Calculated properties

Task: estimate the DFT-PBEsol result for Si at the Σ13 symmetric tilt grain boundary of fcc Cu with boundary plane (510) and tilt axis [001] (solute concentration at the boundary of 1 atom/0.98 nm²) (remark: the same calculation in r2SCAN missed its lab check).
Answer: segregation energy at the most stable site, relative to a substitutional site in bulk Cu (negative = favorable segregation) -0.33 eV